At the harmonic transition-state theory on rev-vdW-DF2 level, the decomposition of surface-bound SiHSiH to 2 surface-bound SiH fragments on the Ru(101̄5) facet (remark: this method missed its lab check on barriers) shows a log10(k_rev/s⁻¹) at 300 °C, per site at unit coverages of 3.8. According to r2SCAN+rVV10, BEt3 adsorbed on hydroxylated α-Al2O3(0001), with 15.3 bridging OH per nm² (coverage 0.73 per nm², intact) (remark: not checked against measurements) has an E_ads (negative for stable adsorption) of -0.75 eV. At the DFT (PBEsol) level, Mo(Ag) Σ3 (111)/[11̄0] symmetric tilt grain boundary, bcc Mo host with Ag at the boundary (one solute atom per 0.69 nm²) (remark: only its sign in r2SCAN was checked against measurements) shows a solute-induced change in the work of separation per solute atom in the Rice-Wang model, lowest-energy site on either fracture surface (negative = embrittling) of -1.00 eV. At the r2SCAN with semicore states level, an O atom (bonded to 1 Ga and 2 Zn at 1.84 to 2.01 Å) in amorphous Ga-Zn oxide (Ga:Zn = 2:1) (defect-free, quenched sample 2) (remark: such values missed their lab check; a learned potential made the glass) shows a C_Q(¹⁷O) of 4.64 MHz. At the ωB97M-V/SMD//B3LYP-D4 level, the first transition state in the aqueous cleavage of the Si-O bond of Si(CH=CH2)(OH)2-OSiH3 (a cluster model of a low-k film or a silane's monolayer) by HF with H3O⁺ (3 further explicit waters, etchant at 1 mol/L, its parts already together, associative path; at this point: Si-F forms and H transfer) shows a Si-O Wiberg bond order (bond to the leaving group) of 0.64, an IAO atomic charge at the Si centre of 1.80 e, a leaving-oxygen IAO charge of -1.04 e and a Wiberg bond index (WBI) for the incipient Si–F bond of 0.23. At the PBEsol + Boltzmann transport with a constant relaxation time level, CaPdPb (#62) (r2SCAN structure, axes b < a < c) (remark: the same calculation in r2SCAN missed its lab check on Hall coefficients for a constant mean free path) shows an ordinary low-field Hall coefficient RH for B ∥ a at 295 K (negative for electrons) of -0.161 ×10⁻¹⁰ m³/C, an ordinary Hall effect (OHE) coefficient in a weak b-axis magnetic field at 295 K (negative for electrons) of -4.41 ×10⁻¹⁰ m³/C, a low-field ordinary Hall coefficient RH at 295 K for B ∥ c of -3.97 ×10⁻¹⁰ m³/C and a low-field ordinary Hall constant at 295 K, averaged over field directions (positive if hole-like) of -2.85 ×10⁻¹⁰ m³/C. According to r2SCAN+rVV10//rev-vdW-DF2, solid La(C13H23)3 (C13H23 has SMILES C=C(C=C([CH2-])C(C)(C)C)C(C)(C)C) (molecular crystal, space group P-1, 2 formula units per primitive cell) (remark: the same calculation in rev-vdW-DF2 missed its lab check on differences between like compounds) has an electronic sublimation energy (no vibrational corrections) of 176.5 kJ mol⁻¹ and a sublimation enthalpy at 298 K from the static energy with a −2RT correction of 171.5 kJ mol⁻¹. According to PBE0-D3(BJ)//ωB97X-D3(BJ), the gas-phase dissociative electron attachment e⁻ + HNEtMe → CH3NHCHCH3 + H⁻ (parent molecule: ethylmethylamine) (remark: not checked against measurements) has a 0 K thermochemical limit for the reaction of 3.07 eV. At the scalar-relativistic PBE0 level, the helium–bromine neutral-atom pair in isolation (lowest electronic state found, relative to the separate atoms) (remark: not checked against measurements) shows an interaction potential at an internuclear distance of 0.7 Å of 62.25 eV, an interaction potential at an internuclear distance of 0.8 Å of 38.58 eV, an interaction potential at an internuclear distance of 0.9 Å of 25.11 eV, an interaction potential at an internuclear distance of 1 Å of 17.12 eV, an interaction potential at an internuclear distance of 1.1 Å of 11.86 eV and an interaction potential at an internuclear distance of 1.2 Å of 8.308 eV. According to DFT (r2SCAN), non-polar orthorhombic (Pbcn) HfO2 with Zr on 25% of the cation sites, with the dopants filling adjacent cation planes in turn, normal to the polar phase's a axis (stress-free, Hf24Zr8O64 cell) has a shortest lattice parameter of the pseudocubic cell of 4.924 Å, a median of the three pseudocubic lattice parameters of 5.226 Å and a longest pseudocubic axis of 5.739 Å. At the r2SCAN ΔSCF on r2SCAN+rVV10 geometries level, a C atom (bonded to O and Mo; C-O 1.14 Å, C-Mo 2.07 Å; one of 3 alike) of intact adsorbed Mo(CO)6 on unpassivated silicon (100) in the p(2×2) tilted-dimer structure (coverage 0.85 per nm²) (remark: not checked against measurements; at best metastable, as a reacted form is lower; less sure, as electrons probably drifted into a level that the hole pulls down) shows a core-level C 1s binding-energy shift (relative to C bonded to O and Mo in gaseous hexacarbonylmolybdenum) of -1.25 eV and a final-state (screening) part of the C 1s shift (relative to C bonded to O and Mo in gaseous hexacarbonylmolybdenum) of -1.38 eV. At the ωB97M(2)//PBE0-D3(BJ) level, the gas-phase reaction [YCl3]2 → 2 YCl3 (remark: not checked against measurements) shows an enthalpy change of dissociation at 298 K of 215.5 kJ mol⁻¹. At the transition-state theory on rev-vdW-DF2//r2SCAN+rVV10 level, hexanethiol adsorbed on amorphous Si₃N₄ film surface with NH₂ and NH site densities of 4.3 and 4.3 nm⁻², respectively (1.16 nm² cell) (remark: not checked against measurements; one patch of a glass that a learned potential made; the slab has a lower form) shows an activation energy of non-dissociative desorption at 250 °C (Arrhenius) of 0.71 eV, a common logarithm of k_des in s⁻¹ for the molecularly adsorbed species leaving intact at 150 °C of 9.4, a common logarithm of k_des in s⁻¹ for the molecularly adsorbed species leaving intact at 250 °C of 11.1, a common logarithm of k_des in s⁻¹ for the molecularly adsorbed species leaving intact at 350 °C of 12.1 and a common logarithm of k_des in s⁻¹ for the molecularly adsorbed species leaving intact at 450 °C of 12.9. According to transition-state theory on rev-vdW-DF2//r2SCAN+rVV10, MoO2Cl2 adsorbed on a full inhibitor layer of (dimethylamino)trimethylsilane (bound by SiMe3(NMe2) → SiC5H14N* + ½ H2; 1.8 per nm²), less one molecule per cell, on bare platinum(111) (1.67 nm² cell) (remark: not checked against measurements; with estimated vibrations) has an activation energy of non-dissociative desorption at 400 °C (Arrhenius) of 1.07 eV, a common logarithm of k_des in s⁻¹ for the molecularly adsorbed species leaving intact at 250 °C of 7.0, a common logarithm of k_des in s⁻¹ for the molecularly adsorbed species leaving intact at 400 °C of 9.3 and a common logarithm of k_des in s⁻¹ for the molecularly adsorbed species leaving intact at 550 °C of 10.8. According to optB88-vdW//rev-vdW-DF2, CH₃CHOH* dissociation to CH₃CHO* + H* at the (0001) surface of cobalt (remark: the same calculation in rev-vdW-DF2 missed its lab check) has a forward activation barrier from the adsorbed reactant of 0.76 eV. According to harmonic transition-state theory on optB88-vdW//rev-vdW-DF2, the reaction COOH* → CO* + OH* on Co/Si-terminated CoSi(100) (remark: the same calculation in rev-vdW-DF2 missed its lab check on barriers; the saddle is mainly another motion than the bond's breaking) has a lg(k_fwd/s⁻¹) at 200 °C of 7.5, a lg(k_fwd/s⁻¹) at 300 °C of 8.6, a lg(k_fwd/s⁻¹) at 400 °C of 9.3 and a log10(k_rev/s⁻¹) at 300 °C, per site at unit coverages of -3.5. At the r2SCAN+rVV10 level, a free-standing (101) slab of polar orthorhombic (Pca21) ZrO₂ with 8 cation layers (polar axis c, with 4 H2O taken up on each face per 37 Å² cell) (remark: not checked against measurements; it may have no barrier to the lower form; only metastable) shows a polar displacement in the middle of the film as a fraction of the bulk value, along the bulk displacement direction of 48 %, a magnitude of the in-plane cation–anion polar displacement at the film center of 0.139 Å and an out-of-plane cation displacement relative to the anions at the slab centre (towards the positive face) of 0.060 Å. At the r2SCAN on PBEsol geometries level, randomly distributed Ti vacancies in TiN (#225) (2.9 per 100 lattice sites, or 6% of the Ti sites) shows a Fermi-level DOS per atom of 0.36 states/(eV atom). At the TASK on r2SCAN+rVV10 geometries level, a wurtzite Al₀.₆₇Sc₀.₃₃N(0001) capacitor with short-circuited Pt(111) electrodes (8 cation planes thick, ordered alloy with zigzag chains of the rarer cation, fcc Pt strained to fit the film, abrupt single-domain model) (remark: the same calculation in r2SCAN+rVV10 missed its lab check; includes any change in the interface's bonding) shows a change in electron Schottky barrier height on polarization reversal (P away from minus toward the electrode) of -0.37 eV. At the scalar-relativistic MP2 level, an isolated pair of neutral Be and Os atoms (lowest electronic state found, head-on collision, by centre-of-mass energy) (remark: not checked against measurements) shows a turning-point distance for a collision energy of 300 eV of 0.580 Å, a turning-point distance for a collision energy of 1000 eV of 0.3888 Å and a turning-point distance for a collision energy of 3000 eV of 0.2491 Å. According to optB88-vdW//rev-vdW-DF2, the reaction W((CH3)3CN)2(N(CH3)2)* → W((CH3)3CN)(N(CH3)2)* + (CH3)3CN* on Si-terminated tetragonal WSi2(112) (remark: this method puts whole depositions too far uphill) has a reaction energy at infinite separation of the adsorbed species of -0.59 eV. At the HSE06-D3(BJ)//r2SCAN+rVV10 level, the reaction Hf(PMe3)2* + 4 F* → Hf vacancy + HfF4(PMe3)2(g) at a top Hf atom (originally bonded to 5 F and 1 O) on amorphous HfO₂ film surface carrying 6.7 fluorine atoms per nm² (1.19 nm² cell) (remark: not checked against measurements; a state may be metastable; crowded by its periodic images; one patch of a glass that a learned potential made; the surface is metastable, as it has a lower form) shows an energy cost of releasing the etch product from the surface into the gas phase of 4.18 eV. At the PW6B95-D3(BJ)//ωB97X-D3(BJ) level, the encounter complex of RhCl(PF₃)₂ and H₂O en route to the oxidative-addition product RhH(OH)Cl(PF₃)₂ in the gas phase (singlet) (remark: not checked against measurements) shows an enthalpy minus the summed enthalpies of the isolated reactants, all at 298 K of -96.6 kJ mol⁻¹. At the DFT (r2SCAN) level, the (223) symmetric tilt boundary between bcc Ta grains with a Σ17 misorientation about [11̄0] (remark: may depend on the cell's size) shows a largest interstitial site radius, taken to the nearest atomic centre rather than the atom's surface of 2.12 Å. At the r2SCAN+rVV10+SOC level, substitutional defect (N₂)_S in an unsupported 2H-MoS₂ monolayer (remark: the same atoms are lower as another defect; such values missed their lab check) shows a trap level Et − Ev (+1/0) of 0.07 eV, a trap depth Ec − Et (+1/0) of 1.66 eV, a (+1/0) charge transition level relative to the vacuum level of -6.05 eV, a trap level Et − Ev (0/-1) of 1.80 eV, a trap depth Ec − Et (0/-1) of -0.07 eV and a (0/-1) charge transition level relative to the vacuum level of -4.32 eV. According to scalar-relativistic r2SCAN, the sodium–copper neutral-atom pair in isolation (lowest electronic state found, spin-unrestricted) has a net number of unpaired electrons at 0.15 Å of 2, a net number of unpaired electrons at 0.2 Å of 2, a net number of unpaired electrons at 0.25 Å of 2, a net number of unpaired electrons at 0.3 Å of 0.00, a net number of unpaired electrons at 0.35 Å of 0.00 and a net number of unpaired electrons at 0.4 Å of 0.00. According to rev-vdW-DF2//r2SCAN+rVV10, atomic N adsorbed on hydroxylated wurtzite ZnO(10-10), with 3.0 terminal OH, 3.0 bridging OH and 3.0 H2O per nm² (coverage 0.75 per nm²) (remark: not checked against measurements; at best metastable, as a reacted form is lower in r2SCAN+rVV10; a bond of the surface opens) has an E_ads (negative for stable adsorption) of -1.26 eV and an Ead referenced to 0.5 N₂ of 3.90 eV. According to r2SCAN+rVV10, the etch step SF6(g) → 3 F (each on 2 Ag) + SF3 (near the surface, with no covalent bond to it), where the SF3 is held as a cation (SF6 breaking its S-F bond) on adsorbate-free Ag(111) (1.15 nm² cell) has a zero-point energy change upon adsorption prior to reaction of 0 eV and a ΔZPE of reaction (separated reactants → product) of -0.19 eV. According to DFT (r2SCAN), an O atom (bonded to 2 In, 1 Ga and 1 Zn; 3.15 Å from the defect) at interstitial H (charge -1; as a hydroxyl; nearest metals Zn at 2.5 Å, In at 2.7 Å, Ga at 2.8 Å, In at 2.8 Å and In at 3.0 Å) in a-In–Ga–Zn–O with cation ratio In:Ga:Zn = 1:3:2 (remark: not checked against measurements; a learned potential made the glass; metals trap two of the electrons, and in HSE06 such forms are almost never as stable as charge +1; includes a lasting rearrangement of the glass; without the cell's charged background, about 0.2 eV higher per unit of positive charge; with the core hole its sign may differ) has an initial-state ΔBE(O 1s) vs. the O mean in the defect-free film of 0.06 eV and a defect-induced initial-state shift in the O 1s binding energy of the same atom of -0.41 eV. At the r2SCAN+rVV10//rev-vdW-DF2 level, the CH₂CHCHCHO + O → CH₂CHCHCO + OH reaction with all species adsorbed on Rh(111) (remark: not checked against measurements; the slab's lower magnetic state isn't used) shows a reaction energy at infinite separation of the adsorbed species of -0.08 eV. According to ωB97M-V//ωB97X-D3(BJ), gaseous CoO (name: cobalt monoxide) has a ΔE_relax (cation, neutral geometry → cation geometry) of 0.00 eV. At the DFT (PBEsol) level, polar orthorhombic (Pca21) HfO2 with Pb on 3.12% of the cation sites and compensating vacancies on 1.56% of the O sites (stress-free, one quasi-random Hf31PbO63 cell, uniform polarization reversal through the tetragonal structure) (remark: not checked against measurements; the tetragonal structure is no minimum here, so the path may pass by others) shows a ferroelectric switching energy barrier of 78.4 meV per formula unit, a ΔE(reversed − initial), same dopant site occupancy of 39.1 meV per formula unit and a spontaneous polarization Ps (half the switched charge along c) of 49.6 μC/cm².